First-principles data

According to DFT-PBEsol, a neutral Cu vacancy in Ba2UCu2S5 in C2/m (30-atom cell) has an avg. 1NN radial relaxation around the defect (+ outward, − inward) of 0.051 Å and a largest displacement of a host atom of 0.117 Å.